Relaxed structures from a DFT study of La on Zn's site in MgZnSe2 (P-4m2)

They can include metastable forms and reference structures, such as a clean host or a free molecule. Learned potentials proposed many of the starting structures, and made any amorphous part.

A periodic cell (LaMg12Se24Zn11, charge +1), relaxed in r2SCAN+rVV10:
48
Lattice="-4.0806 -8.1612 -5.8158 4.0806 -8.1612 5.8158 -8.1612 4.0806 5.8158" pbc="T T T"
Zn -6.257 -6.145 -2.924
La -2.033 -6.136 -2.888
Se -2.107 -12.292 -1.573
Se -6.052 -4.115 -1.57
Se -6.108 -8.136 -1.502
Se -2.033 -8.467 -1.269
Se -2.029 -3.79 -1.293
Mg -8.099 -4.151 -0.1
Mg -8.157 -8.153 0.008
Mg -4.158 -8.216 0.123
Mg -4.148 -4.014 0.11
Mg 0.077 -3.996 0.114
Se -0.286 -14.287 1.299
Se -7.846 -2.036 1.312
Se 0.001 -10.296 1.543
Se -8.144 -6.103 1.529
Se -4.075 -6.109 1.526
Se -0.005 -6.114 1.475
Se -4.111 -10.264 1.58
Se -4.008 -1.972 1.573
Se 0.036 -1.947 1.575
Zn -6.151 -10.223 2.93
Zn -2.05 -10.212 2.903
Zn -10.17 -6.213 2.889
Zn -6.105 -6.118 2.912
Zn -2.018 -6.094 2.877
Zn -5.99 -2.016 2.967
Zn -1.991 -2.027 2.955
Se -2 -8.145 4.22
Se 1.975 -8.12 4.236
Se -6.132 -12.252 4.313
Se -6.119 -8.164 4.283
Se -6.124 -4.076 4.292
Se -2.046 -4.081 4.284
Se -6.133 0.019 4.318
Mg -8.22 -8.112 5.686
Mg -4.022 -8.089 5.711
Mg -0.021 -8.147 5.808
Mg -4.077 -4.078 5.811
Mg -0.024 -4.087 5.816
Mg -8.069 -4.151 5.921
Se -4.111 -6.13 7.33
Se -0.098 -6.121 7.331
Se -4.074 -2.04 7.326
Zn -2.096 -6.12 8.735
Zn -6.135 -6.036 8.691
Zn -6.126 -2.041 8.662
Mg -4.155 -4.143 11.519

A periodic cell (LaMg12Se24Zn11, charge -1), relaxed in r2SCAN+rVV10 with forces of up to 0.23 eV/Å left:
48
Lattice="-4.0806 -8.1612 -5.8158 4.0806 -8.1612 5.8158 -8.1612 4.0806 5.8158" pbc="T T T"
Zn -6.172 -6.161 -2.944
Se -2.028 -12.248 -1.578
Se -5.997 -4.13 -1.579
Se -6.023 -8.159 -1.528
Se -2.081 -8.478 -1.401
Se -2.12 -3.638 -1.249
Mg -8.08 -4.162 -0.127
Mg -4.032 -12.236 -0.018
Mg -8.048 -8.152 0.006
Mg -4.086 -8.22 0.091
Mg -4.169 -3.901 0.233
Se -7.863 -2.079 1.225
Se -0.226 -14.328 1.268
Se 0.013 -10.176 1.439
Se -8.08 -6.108 1.53
Se -4.003 -6.118 1.51
Se 0.031 -2.116 1.478
Se -4.056 -10.254 1.588
Se 0.032 -6.124 1.613
Se -4.152 -1.945 1.745
Zn -10.19 -6.22 2.79
Zn -2.033 -2.031 2.825
Zn -6.117 -10.227 2.924
Zn -1.964 -10.214 2.902
Zn -6.043 -6.138 2.907
Zn -1.99 -6.094 2.956
La -10.089 -1.928 3.02
Zn -7.221 -2.032 3.806
Se -6.1 -12.256 4.271
Se -6.081 -8.189 4.272
Se -1.932 -8.166 4.258
Se 2.025 -8.114 4.255
Se -5.98 -4.208 4.334
Se -1.984 -4.06 4.304
Se -5.968 0.124 4.348
Mg -8.169 -8.117 5.719
Mg -3.987 -8.139 5.707
Mg -8.095 -3.942 5.711
Mg -8.077 -0.14 5.733
Mg -8.175 3.942 5.721
Mg -4.001 -4.124 5.848
Mg 0.052 -8.26 5.891
Se -0.013 -6.114 7.294
Se -4.045 -2.051 7.331
Se -4.071 -6.187 7.36
Zn -6.163 -5.988 8.65
Zn -2.01 -6.133 8.711
Zn -6.085 -2.028 8.722

A periodic cell (LaMg12Se24Zn11, charge +1), relaxed in r2SCAN+rVV10 with forces of up to 0.10 eV/Å left:
48
Lattice="-4.0806 -8.1612 -5.8158 4.0806 -8.1612 5.8158 -8.1612 4.0806 5.8158" pbc="T T T"
Zn -6.277 -6.168 -2.931
Se -2.123 -12.207 -1.601
Se -6.046 -4.129 -1.592
Se -6.118 -8.144 -1.499
Se -2.024 -8.225 -1.441
Se -2.051 -3.651 -1.189
Mg -8.094 -4.188 -0.111
Mg -4.107 -8.18 0.052
Mg -4.193 -4.012 0.147
Mg 0.085 -3.989 0.148
Se -0.332 -14.307 1.273
Se -7.801 -2.082 1.298
Se -0.001 -10.292 1.502
Se -4.089 -10.23 1.529
Se -8.125 -6.127 1.525
Se -4.076 -6.122 1.532
Se -0.004 -6.119 1.479
Se -4.017 -1.967 1.598
Se 0.032 -1.932 1.583
La -10.196 -1.747 2.808
Zn -6.125 -10.226 2.9
Zn -2.046 -10.228 2.878
Zn 1.997 -10.063 2.881
Zn -10.16 -6.103 2.875
Zn -6.099 -6.143 2.925
Zn -2.015 -6.092 2.878
Zn -5.99 -2.04 2.998
Zn -1.995 -2.034 2.963
Se -1.97 -8.159 4.196
Se 1.984 -8.064 4.227
Se -6.116 -12.259 4.286
Se -6.108 -8.197 4.302
Se -6.116 -4.105 4.307
Se -2.057 -4.09 4.295
Se -6.15 0.005 4.329
Mg -8.249 -8.134 5.658
Mg -3.977 -8.133 5.689
Mg -0.005 -8.161 5.806
Mg -4.081 -4.12 5.836
Mg -0.025 -4.089 5.809
Mg -4.08 -0.016 5.826
Mg -8.115 -4.126 5.867
Se -4.133 -6.194 7.342
Se -0.115 -6.128 7.322
Se -4.069 -2.061 7.325
Zn -2.105 -6.143 8.733
Zn -6.123 -1.979 8.66
Mg -4.137 -4.158 11.5

A periodic cell (LaMg12Se24Zn11, atomic moments summing to 0.4 μB), relaxed in r2SCAN+rVV10 with forces of up to 0.22 eV/Å left:
48
Lattice="-4.0806 -8.1612 -5.8158 4.0806 -8.1612 5.8158 -8.1612 4.0806 5.8158" pbc="T T T"
Zn -6.226 -6.224 -2.927
Se -6.05 -4.144 -1.619
Se -1.924 -12.227 -1.501
Se -6.104 -8.18 -1.456
Se -1.965 -8.16 -1.519
Se -2.052 -3.509 -1.091
Mg -8.111 -4.205 -0.155
Mg -3.995 -12.289 -0.017
Mg -4.018 -8.172 -0.006
Mg -0.026 -0.056 -0.037
Mg -4.214 -3.968 0.139
Mg 0.068 -3.994 0.196
Se -7.601 -2.17 1.237
Se -0.226 -14.343 1.42
Se -4.041 -10.237 1.482
Se 0.014 -10.244 1.518
Se -8.141 -6.152 1.464
Se -4.007 -6.103 1.477
Se 0.044 -6.136 1.518
Se -3.957 -1.96 1.657
Se 0.117 -1.958 1.65
La -9.937 -1.472 2.74
Zn -6.107 -10.258 2.804
Zn -6.076 -6.13 2.783
Zn -2.03 -10.211 2.889
Zn 1.988 -10.001 2.917
Zn -1.992 -6.126 2.893
Zn -10.079 -6.119 2.969
Zn -5.934 -2.096 3.03
Zn -1.923 -2.052 2.993
Se -6.098 -8.185 4.089
Se -6.144 -12.256 4.26
Se -2.036 -8.163 4.254
Se 2.01 -8.023 4.293
Se -6.066 -4.178 4.3
Se -1.983 -4.127 4.313
Se -6.185 -0.029 4.333
Mg -4.151 -8.257 5.704
Mg -7.972 -8.221 5.801
Mg -0.027 -8.174 5.831
Mg -4.034 -4.233 5.831
Mg -8.107 -4.115 5.829
Mg -4.093 -0.071 5.817
Se -4.082 -2.14 7.282
Se -4.146 -6.283 7.376
Se -0.092 -6.14 7.351
Zn -2.104 -6.158 8.733
Zn -6.072 -1.961 8.709

A periodic cell (LaMg12Se24Zn11, atomic moments summing to 0.4 μB), relaxed in r2SCAN+rVV10:
48
Lattice="-4.0806 -8.1612 -5.8158 4.0806 -8.1612 5.8158 -8.1612 4.0806 5.8158" pbc="T T T"
La -2.217 -6.506 -3.017
Zn -6.339 -6.061 -2.868
Se -2.1 -12.304 -1.633
Se -6.058 -8.121 -1.531
Se -6.191 -4.073 -1.456
Se -2.019 -3.976 -1.485
Se -2.013 -8.632 -1.163
Mg -8.111 -8.11 -0.008
Mg -4.088 -4.023 0.008
Mg 0.015 -3.99 0.022
Mg -4.138 -8.209 0.149
Mg -8.305 -3.993 0.053
Se -0.503 -14.193 1.264
Se -8.1 -6.087 1.528
Se -4.059 -6.08 1.519
Se -0.002 -6.085 1.462
Se -3.972 -2.001 1.547
Se -7.85 -1.931 1.454
Se 0.047 -1.936 1.531
Se -4.111 -10.271 1.586
Se 0.008 -10.275 1.573
Zn -10.152 -6.216 2.842
Zn -6.172 -10.22 2.886
Zn -2.052 -10.234 2.925
Zn 2.035 -10.177 2.903
Zn -6.082 -6.097 2.922
Zn -2.004 -6.096 2.878
Zn -1.96 -2.026 2.917
Zn -5.949 -1.954 2.955
Se -6.144 -12.266 4.192
Se 2.042 -8.157 4.236
Se -2 -8.143 4.219
Se -6.117 -8.17 4.277
Se -2.014 -4.069 4.274
Se -6.103 -4.041 4.282
Se -6.094 0.064 4.332
Mg -8.124 -12.192 5.741
Mg -8.235 -8.068 5.679
Mg -4.025 -8.114 5.739
Mg 0.016 -8.163 5.785
Mg -4.051 -4.06 5.791
Mg 0.015 -4.095 5.807
Mg -8.042 -4.135 5.927
Se -4.147 -6.11 7.283
Se -0.133 -6.141 7.312
Se -4.093 -2.012 7.292
Zn -2.141 -6.134 8.668
Zn -6.133 -2.082 8.665

A periodic cell (LaMg12Se24Zn11, charge -1), relaxed in r2SCAN+rVV10:
48
Lattice="-4.0806 -8.1612 -5.8158 4.0806 -8.1612 5.8158 -8.1612 4.0806 5.8158" pbc="T T T"
Zn -6.234 -6.089 -2.956
La -2.039 -6.097 -2.757
Se -2.064 -12.232 -1.59
Se -6.077 -8.101 -1.556
Se -6.06 -4.066 -1.581
Se -2.129 -8.566 -1.308
Se -2.164 -3.629 -1.305
Mg -8.138 -4.1 -0.135
Mg -4.07 -12.181 -0.032
Mg -8.117 -8.108 -0.029
Mg -4.174 -8.195 0.105
Mg -4.199 -3.852 0.193
Se -0.297 -14.237 1.243
Se -7.97 -2.021 1.232
Se -0.037 -10.093 1.45
Se -8.131 -6.063 1.499
Se -4.04 -6.069 1.481
Se -0.01 -2.06 1.452
Se -4.118 -10.22 1.599
Se -0.017 -6.065 1.605
Se -4.201 -1.904 1.713
Zn 1.964 -10.036 2.815
Zn -10.231 -6.215 2.771
Zn -2.078 -1.984 2.791
Zn -6.177 -10.191 2.926
Zn -2.02 -10.146 2.902
Zn -6.081 -6.102 2.878
Zn -2.037 -6.042 2.948
Zn -7.301 -2.001 3.786
Se -6.169 -12.213 4.276
Se -6.137 -8.136 4.253
Se -2.007 -8.101 4.265
Se 1.961 -8.09 4.253
Se -6.021 -4.164 4.298
Se -2.018 -3.991 4.283
Se -6.034 0.15 4.303
Mg 3.995 -8.219 5.721
Mg -4.064 -8.076 5.722
Mg -8.208 -8.02 5.716
Mg -8.118 -3.886 5.712
Mg -8.134 -0.092 5.707
Mg -4.041 -4.052 5.809
Mg -0.016 -8.197 5.885
Se -4.116 -6.099 7.333
Se -0.076 -6.055 7.289
Se -4.094 -1.996 7.316
Zn -2.074 -6.075 8.704
Zn -6.127 -2.013 8.713

A periodic cell (LaMg12Se24Zn11, charge -1), relaxed in r2SCAN+rVV10 with forces of up to 0.24 eV/Å left:
48
Lattice="-4.0806 -8.1612 -5.8158 4.0806 -8.1612 5.8158 -8.1612 4.0806 5.8158" pbc="T T T"
Zn -6.295 -6.161 -2.878
Zn -2.034 -10.281 -2.79
Se -5.986 -4.094 -1.615
Se -1.999 -12.277 -1.469
Se -6.114 -8.128 -1.424
Se -1.956 -4.265 -1.353
Se -2.035 -8.401 -1.214
Mg -7.985 -4.124 -0.153
Mg -4.036 -12.23 0.046
Mg -4.023 -4.01 0.025
Mg -8.159 -8.111 0.111
Mg 0.058 -4.051 0.102
Mg -4.125 -8.144 0.178
Mg 0.078 -8.142 0.18
Se -0.521 -14.36 1.217
Se -7.556 -2.056 1.227
Se -4.14 -10.231 1.611
Se -0.064 -10.176 1.613
Se 0.013 -6.061 1.624
Se -8.198 -5.996 1.559
Se -4.092 -6.029 1.577
Se -3.903 -1.964 1.552
Se 0.074 -1.953 1.568
La -10.17 -2.333 2.45
Zn -6.197 -10.19 2.919
Zn -2.073 -10.094 2.948
Zn -6.132 -6.011 2.909
Zn -2.037 -6.082 2.962
Zn -5.864 -1.974 3.002
Zn -1.933 -2 2.975
Zn 2.013 -6.215 3.081
Se 1.849 -8.341 4.144
Se -6.16 -8.091 4.161
Se -2.16 -8.075 4.347
Se -2.009 -4.028 4.345
Se -6.106 -4.011 4.355
Se -6.08 0.061 4.363
Se -6.148 -12.14 4.452
Mg 3.803 -8.271 5.62
Mg -0.028 -8.095 5.779
Mg -8.051 -8.093 5.882
Mg -4.263 -8.046 5.907
Mg -4.047 -4.058 5.881
Se -0.141 -6.099 7.395
Se -4.147 -2.013 7.388
Se -4.094 -6.009 7.451
Zn -6.154 -7.505 7.88
Zn -2.115 -6.035 8.808

A periodic cell (LaMg12Se24Zn11, atomic moments summing to 0.4 μB), relaxed in r2SCAN+rVV10 with forces of up to 0.20 eV/Å left:
48
Lattice="-4.0806 -8.1612 -5.8158 4.0806 -8.1612 5.8158 -8.1612 4.0806 5.8158" pbc="T T T"
Zn -6.198 -6.217 -2.953
Se -6.074 -4.153 -1.633
Se -2.018 -12.276 -1.467
Se -6.163 -8.174 -1.468
Se -2.1 -8.365 -1.398
Se -2.115 -3.613 -1.2
Mg -8.117 -4.207 -0.16
Mg 0.027 -12.28 0.04
Mg -0.021 -8.113 0.01
Mg -0.031 -0.041 0.021
Mg -4.145 -8.193 0.069
Mg -0.005 -4.072 0.108
Mg -4.23 -4.006 0.112
Se -7.551 -2.092 1.102
Se -0.083 -14.334 1.53
Se -0.013 -10.189 1.501
Se -8.167 -6.124 1.521
Se -4.078 -6.107 1.526
Se -4.111 -10.243 1.558
Se 0.03 -6.114 1.574
Se -3.962 -1.989 1.62
Se 0.064 -2.034 1.599
Zn -6.161 -10.241 2.894
Zn -2.047 -10.215 2.888
Zn 1.971 -10.047 2.899
Zn -6.118 -6.14 2.892
Zn -2.019 -6.082 2.888
Zn 2.055 -6.092 2.946
Zn -10.163 -6.212 2.955
Zn -5.947 -2.069 2.988
Zn -1.949 -2.047 2.981
La -9.688 -1.767 2.961
Se -1.984 -8.136 4.199
Se -6.17 -12.268 4.288
Se -6.149 -8.188 4.252
Se 2.029 -8.084 4.317
Se -6.127 -4.126 4.304
Se -2.045 -4.097 4.326
Se -6.2 -0.012 4.3
Mg -4.04 -8.131 5.654
Mg -0.024 -8.182 5.824
Mg -4.094 -4.145 5.839
Mg -0.002 -4.104 5.833
Mg -4.143 -0.025 5.83
Se -0.082 -6.148 7.34
Se -4.113 -2.079 7.329
Se -4.149 -6.216 7.351
Zn -2.098 -6.143 8.717

A periodic cell (LaMg24Se48Zn23, charge +1), relaxed in r2SCAN+rVV10:
96
Lattice="0 8.1612 11.6317 8.1612 -12.2419 0 8.1612 12.2419 0" pbc="T T T"
Mg 4.088 -4.084 0.001
Mg 8.164 -4.071 0.001
Mg 8.183 -0.01 0.013
Mg 12.231 -0.009 0.011
Mg 8.161 8.156 0
Se 7.879 -10.189 1.306
Se 4.359 2.058 1.316
Se 8.171 -6.12 1.528
Se 4.08 -2.043 1.537
Se 8.158 -2.04 1.538
Se 12.247 -2.041 1.538
Se 8.223 2.043 1.511
Se 12.189 2.045 1.508
Se 4.079 6.126 1.526
Se 8.16 6.11 1.514
Se 12.253 6.114 1.516
Se 8.166 10.2 1.539
Zn 6.12 -6.111 2.898
Zn 10.206 -5.935 2.879
Zn 6.127 -2.049 2.92
Zn 10.203 -1.985 2.905
Zn 6.257 2.04 2.929
Zn 10.209 2.035 2.929
Zn 14.152 2.044 2.931
Zn 6.129 6.125 2.898
Zn 10.205 6.06 2.878
Zn 10.204 10.025 2.89
Zn 6.116 10.191 2.921
La 2.035 2.052 2.963
Se 6.121 -4.085 4.294
Se 10.202 -3.983 4.316
Se 6.112 0.003 4.293
Se 10.205 0.017 4.308
Se 14.293 0.006 4.293
Se 6.115 4.081 4.285
Se 10.21 4.061 4.29
Se 14.301 4.084 4.282
Se 10.201 8.053 4.299
Se 6.12 8.152 4.294
Se 2.047 4.435 4.509
Se 10.2 11.909 4.511
Mg 8.154 -4.063 5.825
Mg 8.161 0.003 5.821
Mg 12.244 0 5.823
Mg 8.171 4.073 5.804
Mg 12.245 4.072 5.803
Mg 8.159 8.13 5.819
Mg 12.243 8.13 5.819
Mg 4.088 8.182 5.83
Mg 4.154 -0.064 5.923
Mg 4.162 4.174 5.915
Mg 16.254 4.173 5.911
Mg 8.087 12.171 5.926
Se 8.162 -2.028 7.35
Se 8.163 2.045 7.333
Se 12.249 2.043 7.331
Se 4.066 2.061 7.314
Se 8.175 6.093 7.337
Se 12.234 6.09 7.336
Se 8.184 14.3 7.306
Se 8.151 -6.055 7.407
Se 4.109 6.19 7.411
Se 8.147 10.131 7.392
Se 12.255 10.135 7.384
Se 4.084 10.214 7.357
Zn 6.135 -2.058 8.734
Zn 10.2 -2.031 8.713
Zn 6.116 2.066 8.691
Zn 10.205 2.057 8.703
Zn 6.171 6.114 8.741
Zn 10.205 6.106 8.727
Zn 14.246 6.109 8.729
Zn 6.108 10.185 8.748
Zn 10.203 10.177 8.746
Zn 6.136 14.308 8.687
Zn 10.205 14.289 8.728
Zn 2.05 6.128 8.752
Se 6.072 0.024 10.047
Se 6.171 12.271 10.049
Se 10.2 0.012 10.094
Se 2.045 4.081 10.112
Se 6.125 4.073 10.111
Se 10.204 4.072 10.113
Se 14.286 4.072 10.105
Se 6.169 8.14 10.102
Se 10.206 8.135 10.114
Se 14.236 8.143 10.091
Se 2.04 8.181 10.123
Se 10.205 12.244 10.084
Mg 8.105 0.09 11.523
Mg 4.132 12.33 11.522
Mg 12.247 4.091 11.629
Mg 4.126 8.088 11.557
Mg 16.272 8.081 11.551
Mg 8.173 12.242 11.615
Mg 12.235 12.247 11.616

A periodic cell (LaMg24Se48Zn23, charge -1), relaxed in r2SCAN+rVV10:
96
Lattice="0 8.1612 11.6317 8.1612 -12.2419 0 8.1612 12.2419 0" pbc="T T T"
Mg 4.076 -4.089 0.003
Mg 12.238 -4.07 0.014
Mg 12.209 0.009 0.013
Mg 8.153 0.08 0.073
Mg 8.134 3.974 0.083
Se 7.884 -10.213 1.324
Se 4.303 2.05 1.274
Se 8.164 -6.115 1.51
Se 8.175 -2.047 1.511
Se 12.239 -2.026 1.535
Se 12.159 2.045 1.515
Se 4.084 6.138 1.544
Se 8.162 6.123 1.489
Se 12.239 6.102 1.512
Se 8.144 10.197 1.516
Se 4.075 -2.065 1.552
Se 8.014 2.025 1.635
Zn 10.062 2.03 2.822
Zn 6.112 -6.15 2.891
Zn 10.196 -5.904 2.886
Zn 6.156 -2.102 2.919
Zn 10.186 -1.941 2.919
Zn 14.149 2.036 2.893
Zn 10.184 6.025 2.885
Zn 6.162 6.179 2.921
Zn 10.181 9.992 2.884
Zn 6.109 10.234 2.918
La 2.093 2.041 3.084
Zn 4.997 2.035 3.836
Se 6.112 -4.147 4.295
Se 10.2 -3.942 4.324
Se 6.218 -0.159 4.338
Se 14.274 0.023 4.306
Se 10.223 0.052 4.315
Se 10.225 4.028 4.282
Se 14.281 4.06 4.284
Se 6.223 4.225 4.322
Se 10.191 8.02 4.303
Se 6.115 8.22 4.303
Se 1.968 4.523 4.529
Se 10.112 11.805 4.53
Mg 8.144 -4.059 5.828
Mg 12.234 -0.014 5.839
Mg 4.133 0.125 5.763
Mg 4.148 3.959 5.761
Mg 8.207 4.088 5.825
Mg 12.232 4.08 5.805
Mg 4.085 8.132 5.847
Mg 8.15 8.134 5.829
Mg 12.233 8.192 5.828
Mg 8.197 -0.023 5.851
Mg 16.222 4.176 5.924
Mg 8.055 12.148 5.948
Se 12.246 2.046 7.342
Se 4.098 6.069 7.335
Se 12.22 6.122 7.332
Se 12.228 10.248 7.326
Se 8.186 14.293 7.32
Se 8.118 -6.052 7.421
Se 8.167 -2.05 7.392
Se 8.14 2.043 7.351
Se 8.183 6.108 7.362
Se 8.118 10.12 7.427
Se 4.075 10.186 7.37
Se 4.048 2.045 7.461
Zn 6.078 -2.034 8.699
Zn 10.188 2.052 8.703
Zn 2.07 6.112 8.702
Zn 6.126 6.103 8.704
Zn 10.199 6.139 8.748
Zn 14.22 6.132 8.749
Zn 10.218 10.195 8.734
Zn 6.135 14.295 8.702
Zn 10.2 -2.057 8.756
Zn 6.104 2.056 8.756
Zn 6.083 10.169 8.803
Zn 10.184 14.275 8.804
Se 6.082 0.002 10.086
Se 10.195 0.02 10.094
Se 2.025 4.104 10.129
Se 6.126 4.088 10.131
Se 10.217 4.076 10.104
Se 14.264 4.08 10.104
Se 2.04 8.134 10.116
Se 6.142 8.101 10.112
Se 10.185 8.162 10.125
Se 14.211 8.167 10.09
Se 10.152 12.221 10.132
Se 6.156 12.275 10.075
Mg 16.268 8.101 11.543
Mg 8.12 0.044 11.558
Mg 8.175 4.096 11.621
Mg 4.105 8.096 11.59
Mg 12.212 12.23 11.612
Mg 4.11 12.309 11.56
Mg 8.143 16.319 11.622

A periodic cell (LaMg24Se48Zn23, atomic moments summing to 0.4 μB), relaxed in r2SCAN+rVV10 with forces of up to 0.12 eV/Å left:
96
Lattice="0 8.1612 11.6317 8.1612 -12.2419 0 8.1612 12.2419 0" pbc="T T T"
Mg 8.26 -8.186 0.008
Mg 4.08 -4.105 0.008
Mg 8.155 -4.087 0.016
Mg 12.22 -4.131 0.031
Mg 8.168 0.017 0.036
Mg 12.207 -0.008 0.037
Mg 8.129 4.082 0.004
Mg 8.14 8.141 0.014
Se 4.556 1.966 1.266
Se 7.892 -10.253 1.441
Se 4.075 -2.07 1.534
Se 12.231 -2.063 1.539
Se 8.151 -2.037 1.535
Se 12.194 2.049 1.531
Se 8.261 2.06 1.547
Se 8.136 6.108 1.546
Se 12.229 6.106 1.536
Se 8.153 10.177 1.542
Se 8.156 -6.128 1.551
Se 4.025 6.053 1.571
La 2.213 2.533 2.808
Zn 6.103 -6.129 2.914
Zn 10.158 -5.89 2.943
Zn 6.116 -2.058 2.919
Zn 10.192 -1.929 2.91
Zn 6.093 6.107 2.92
Zn 10.187 6.117 2.917
Zn 10.194 10.15 2.925
Zn 6.109 10.187 2.921
Zn 6.298 1.981 2.971
Zn 14.159 2 2.959
Zn 10.232 2.089 2.96
Se 6.102 -4.096 4.302
Se 10.18 -3.908 4.336
Se 2.041 -0.046 4.269
Se 6.123 -0.04 4.331
Se 14.265 -0.033 4.324
Se 10.201 0.058 4.333
Se 6.043 4.05 4.301
Se 10.183 4.112 4.322
Se 14.277 4.073 4.301
Se 6.103 8.142 4.303
Se 10.196 8.134 4.311
Se 2.008 4.635 4.721
Mg 8.128 -4.082 5.839
Mg 4.056 -0.011 5.828
Mg 8.116 4.09 5.796
Mg 12.231 4.119 5.817
Mg 4.073 8.169 5.836
Mg 8.148 8.165 5.827
Mg 12.232 8.172 5.842
Mg 8.174 12.229 5.809
Mg 8.162 -0.009 5.853
Mg 12.235 0.001 5.855
Mg 4.14 4.165 6.005
Mg 16.19 4.165 5.976
Se 8.123 2.067 7.319
Se 12.254 2.079 7.317
Se 8.174 6.109 7.331
Se 8.159 10.207 7.349
Se 8.168 14.278 7.333
Se 8.131 -2.048 7.358
Se 4.07 2.033 7.361
Se 12.221 6.132 7.362
Se 4.082 10.199 7.362
Se 12.233 10.212 7.366
Se 8.106 -6.045 7.465
Se 4.109 6.208 7.465
Zn 10.185 -2.048 8.702
Zn 6.12 2.03 8.745
Zn 10.189 2.089 8.651
Zn 10.189 6.119 8.747
Zn 6.123 10.223 8.735
Zn 10.187 10.206 8.744
Zn 6.12 14.29 8.71
Zn 10.189 14.285 8.743
Zn 6.105 -2.011 8.755
Zn 2.026 6.147 8.782
Zn 6.188 6.125 8.755
Zn 14.214 6.144 8.796
Se 10.175 0.038 9.981
Se 6.155 0.021 10.14
Se 2.029 4.081 10.126
Se 6.121 4.076 10.119
Se 10.19 4.073 10.117
Se 14.256 4.069 10.129
Se 6.189 8.16 10.084
Se 10.188 8.161 10.12
Se 14.22 8.187 10.13
Se 10.19 12.248 10.122
Se 6.097 12.277 10.097
Se 2.024 8.196 10.155
Mg 4.137 8.045 11.546
Mg 16.266 8.105 11.615
Mg 3.985 12.223 11.559
Mg 12.25 12.24 11.626

A periodic cell (LaMg12Se24Zn11, charge +1), relaxed in r2SCAN+rVV10 with forces of up to 0.33 eV/Å left:
48
Lattice="-4.0806 -8.1612 -5.8158 4.0806 -8.1612 5.8158 -8.1612 4.0806 5.8158" pbc="T T T"
Zn -6.259 -6.159 -2.934
Se -2.11 -12.312 -1.561
Se -6.039 -4.119 -1.614
Se -6.13 -8.134 -1.498
Se -2.016 -3.879 -1.372
Se -2.06 -8.527 -1.213
Mg -8.073 -4.14 -0.151
Mg -8.181 -8.121 0.017
Mg -4.195 -8.196 0.143
Mg 0.085 -8.22 0.127
Mg -4.127 -4.031 0.059
Se -7.755 -2.01 1.22
Se -0.283 -14.301 1.303
Se 0.006 -10.294 1.543
Se -8.177 -6.054 1.533
Se -4.103 -6.088 1.538
Se -0.009 -6.095 1.484
Se -3.975 -1.989 1.539
Se -4.129 -10.258 1.582
Se 0.03 -1.956 1.567
La -10.116 -2.169 2.829
Zn -6.166 -10.207 2.928
Zn -2.056 -10.203 2.881
Zn -10.195 -6.238 2.909
Zn -6.137 -6.087 2.913
Zn -2.031 -6.078 2.867
Zn -5.955 -1.997 2.931
Zn -1.99 -2.018 2.956
Se 1.977 -8.155 4.219
Se -1.993 -8.131 4.185
Se -6.134 -12.242 4.303
Se -6.134 -8.143 4.273
Se -2.057 -4.071 4.28
Se -6.15 -4.038 4.284
Se -6.132 0.029 4.291
Mg -8.222 -8.124 5.702
Mg -4.017 -8.049 5.668
Mg -0.023 -8.153 5.787
Mg -0.038 -4.082 5.815
Mg -4.091 -4.049 5.804
Mg -8.095 0.08 5.899
Se -4.105 -6.111 7.312
Se -0.092 -6.129 7.317
Se -4.09 -2.015 7.329
Zn -6.127 -6.076 8.681
Zn -2.09 -6.107 8.712
Zn -6.135 -2.058 8.67
Mg -4.162 -4.146 11.51

A periodic cell (LaMg24Se48Zn23, charge +1), relaxed in r2SCAN+rVV10 with forces of up to 0.14 eV/Å left:
96
Lattice="0 8.1612 11.6317 8.1612 -12.2419 0 8.1612 12.2419 0" pbc="T T T"
Mg 4.093 -4.09 0.001
Mg 8.194 -0.025 0.002
Mg 12.239 -0.021 0.005
Se 7.914 -10.207 1.317
Se 4.408 2.041 1.276
Se 8.176 -6.127 1.52
Se 8.163 -2.052 1.531
Se 4.073 -2.041 1.544
Se 12.262 -2.05 1.531
Se 8.237 2.03 1.497
Se 12.216 2.03 1.508
Se 4.09 6.11 1.519
Se 8.168 6.099 1.511
Se 12.252 6.103 1.512
Se 8.174 10.188 1.536
Zn 6.123 -6.12 2.889
Zn 10.212 -5.968 2.874
Zn 6.13 -2.054 2.909
Zn 10.211 -2.01 2.89
La 2.098 1.96 2.944
Zn 6.279 2.034 2.919
Zn 10.223 2.013 2.916
Zn 14.178 2.037 2.929
Zn 10.21 6.037 2.881
Zn 6.138 6.12 2.891
Zn 10.202 10.005 2.904
Zn 6.125 10.186 2.92
Se 6.127 -4.093 4.283
Se 10.21 -4.011 4.303
Se 6.104 0.001 4.282
Se 10.212 -0.005 4.297
Se 14.304 -0.001 4.291
Se 10.221 4.035 4.281
Se 6.12 4.07 4.272
Se 14.305 4.079 4.28
Se 10.216 8.031 4.302
Se 6.128 8.145 4.288
Se 2.063 4.371 4.468
Se 10.213 11.872 4.542
Mg 8.161 -4.072 5.817
Mg 8.164 -0.012 5.811
Mg 12.25 -0.013 5.821
Mg 8.179 4.054 5.791
Mg 12.253 4.057 5.801
Mg 8.165 8.116 5.811
Mg 12.258 8.118 5.816
Mg 4.095 8.169 5.822
Mg 4.17 -0.086 5.939
Mg 4.166 4.145 5.9
Mg 16.275 4.145 5.887
Mg 8.089 12.159 5.931
Se 8.16 -2.041 7.348
Se 4.067 2.043 7.311
Se 8.166 2.029 7.327
Se 12.264 2.031 7.336
Se 8.188 6.075 7.319
Se 12.248 6.079 7.327
Se 8.196 14.288 7.299
Se 8.162 -6.08 7.383
Se 4.108 6.163 7.39
Se 8.164 10.114 7.382
Se 12.264 10.116 7.388
Se 4.1 10.198 7.357
Zn 6.141 -2.083 8.745
Zn 10.207 -2.042 8.705
Zn 10.212 2.044 8.7
Zn 6.118 2.054 8.687
Zn 2.052 6.124 8.744
Zn 6.177 6.09 8.709
Zn 10.216 6.091 8.708
Zn 14.261 6.093 8.711
Zn 6.127 10.163 8.743
Zn 10.211 10.161 8.749
Zn 6.155 14.3 8.69
Zn 10.209 14.279 8.729
Se 6.088 0.01 10.043
Se 6.185 12.254 10.041
Se 10.212 -0.003 10.093
Se 2.054 4.077 10.106
Se 6.128 4.063 10.101
Se 10.215 4.062 10.103
Se 14.295 4.068 10.104
Se 6.185 8.112 10.088
Se 10.218 8.115 10.105
Se 14.251 8.112 10.093
Se 2.053 8.175 10.123
Se 10.219 12.23 10.081
Mg 8.121 0.074 11.528
Mg 4.147 8.065 11.536
Mg 16.287 8.068 11.55
Mg 4.149 12.327 11.511
Mg 8.171 4.081 11.621
Mg 12.253 4.081 11.624
Mg 8.186 12.236 11.608
Mg 12.248 12.233 11.612
Mg 8.171 16.304 11.628
